First-principles data

[harmonic transition-state theory on r²SCAN+rVV10//rev-vdW-DF2] decomposition of surface-bound HCOOH to surface-bound HCOO and H on Mo(321) with 1.2 coadsorbed C6H6 per nm², surface cell area 1.67 nm² (remark: the same calculation in rev-vdW-DF2 missed its lab check on clean surfaces' barriers; any barrier to entering the layer is left out): log10 of the unblocked reaction probability per gas-surface encounter at 300 °C (no blocking by the layer) = 0.0
[harmonic transition-state theory on rev-vdW-DF2] Al(CH3)3* decomposition into Al(CH3)2* and CH3* on the Ru(0001) surface carrying 2.5 acac groups per nm², 1.59 nm² cell, acac: acetylacetonate (remark: this method missed its lab check on clean surfaces' barriers; the barrier may be too low, as DFT didn't follow the whole path; any barrier to entering the layer is left out; the saddle is mainly another motion than the bond's breaking; may be too fast, as any rise to the separated fragments isn't counted): log10 of the unblocked reaction probability per gas-surface encounter at 300 °C (no blocking by the layer) = -0.2